DFT results

We ran HSE06 on HfNZr2 in C2 ([100] axis strained uniaxially by +0.5%) and found that its computed energy band gap is 0.00 eV.
We ran PBEsol+SOC on GaOTi in P4/nmm and found that its mean density of states in a window of roughly ±0.2 eV centred on E_F is 0.497 states/eV per atom.
We ran PBEsol on N4TeZn3 in I-42m and found that its bulk modulus B is 149 GPa.
We ran PBEsol on ordered In0.375Ga0.625Sb in R3m (remark: without LO-TO splitting) and found that its highest Γ-point phonon frequency is 209 cm⁻¹.
We ran PET-OMAD-S (machine-learned potential) on AgCuIn2S2Se2 in P1 and found that its V/N is 23.9 Å³/atom.
We ran PBEsol+D3(BJ) on ordered Cs0.5K0.5Cl in R-3m (lattice parameters set to CsAgCl2 values) and found that its computed minimum direct energy gap is 3.013 eV.
We ran r2SCAN on As2Fe in I4/mcm and found that its computed energy band gap is 0.00 eV. In experiments on As2Fe (marcasite/loellingite type, Pnnm), the band gap is 0.22 eV (thermal gap, from slope Eg/2kT, intrinsic above 170 K, resistivity vs temperature).
We ran PBEsol on PdSn3Y2 in Cm and found that its resistivity ρ at 300 K is 84.0 μΩ-cm.
We ran LDA on ordered Mg0.2Zn0.8O in I-4 and found that its lowest optical-branch frequency at the BZ center (negative for an imaginary mode) is 129.8 cm⁻¹.
When CuFe2Pd3 in P4/mmm (lattice parameters set to Fe2Pd3Au values) is calculated with PBEsol, the lowest optical-branch frequency at the BZ center (negative for an imaginary mode) is 70.71 cm⁻¹.
We ran B3LYP+SOC on ordered CdS0.5Se0.5 in I-42d and found that its computed energy band gap is 1.77 eV.
When CsNaS2Zn in C2/c is calculated with PBEsol, the static dielectric constant ε_0 is 10.4.
When Cu2NiSn in P4/mmm is calculated with WC, the mean density of states in a window of roughly ±0.2 eV centred on E_F is 0.444 states/eV per atom and the mean magnitude of the group velocity on the Fermi surface is 7.105 10⁵ m/s.
When AuCsMgSe2 in Cmme is calculated with DD-PBE0, the computed energy band gap is 3.55 eV.
We ran PET-OMat-S (machine-learned potential) on Au4Mg2Ni in I4/mmm (remark: without LO-TO splitting) and found that its highest Γ-point phonon frequency is 278 cm⁻¹.
We ran BEEF-vdW on ScLaInSn in F-43m and found that its mean density of states in a window of roughly ±0.2 eV centred on E_F is 1.073 states/eV per atom and its mean magnitude of the group velocity on the Fermi surface is 3.057 10⁵ m/s.